Computed values

[DFT (PBE)] PbGe₃Si₂N₈ in Pm, #6: min. Pb–1NN distance = 2.089 Å, distance from Pb to its farthest first-shell neighbor = 2.174 Å
[DFT (r2SCAN)] HfZrPb₂O₆ in R3m, #160, +1.6% uniaxial strain along [0001] (remark: doubtful): min. Pb–1NN distance = 2.434 Å, distance from Pb to its farthest first-shell neighbor = 2.445 Å